Simulation summary

compound; space group; case; theory; remark; result; experiment
Hf3CN2; I4/mmm; same cell size and shape as Ti3CN2; vdW-DF-C09; -; N(E) within ~0.2 eV of EF 0.203 states/eV per atom; -
CaAu2GaAl; I-4m2; -; PET-OMAD-S (machine-learned potential); -; enthalpy of formation -0.60 eV/atom; -
InAl2GaP3As; Amm2; -; MACE-MPA-0+D3(BJ) (machine-learned potential); -; mean atomic volume 22.1 Å3/atom; -
A15 Mo3Sn; Pm-3n; (001) in-plane biaxial strain of -2%; DFT (r2SCAN); -; lowest zone-centre optic mode frequency (negative when imaginary) 104.2 cm^-1; -
CsRb3Au2HCl; Pm; -; hybrid DFT (HSE06); -; "D_calc 4.224 g/cm3; average nearest-neighbor distance 3.325 Å; a-axis length 8.364 Å; b-axis length 4.775 Å; lattice parameter c 8.551 Å; β angle of the conventional unit cell 109.4 degrees"; -
K2HgSiSSe3; Cm; -; PET-MAD-S 1.6 (machine-learned potential); without LO-TO splitting; top zone-centre optical mode 491 cm^-1; -
ZrSe2Cl2; C2/m; -; HSE06+D3(BJ); -; computed bandgap energy 1.73 eV; -
LaAgInGa2; Imm2; -; MS0; -; mean atomic volume 21.9 Å3/atom; -
Zr2RuHg; P4/mmm; -; DFT (r2SCAN); -; "N(E) within ~0.2 eV of EF 0.639 states/eV per atom; mean magnitude of the group velocity on the Fermi surface 3.664 10⁵ m/s"; -
InSbS3; C2/m; (100) in-plane biaxial strain of +1%; r2SCAN+D3(BJ); -; "total energy per atom referenced to zero strain 1.632 meV/atom; average in-plane stress (σxx + σyy)/2 (tensile > 0) 1.061 GPa"; -
YPt2Zn3; Cmmm; -; MACE-MPA-0 (machine-learned potential); -; highest Γ-point phonon frequency of the simulation cell 216.1 cm^-1; -
ZrSi2; P6422; -; DFT (r2SCAN); -; "D_calc 4.907 g/cm3; average nearest-neighbor distance 2.693 Å; a-axis length 5.005 Å; lattice parameter c 6.896 Å; average Zr-site bond length (10 nearest neighbors) 2.830 Å"; ZrSi2 (orthorhombic, Cmcm): density 4880 kg/m³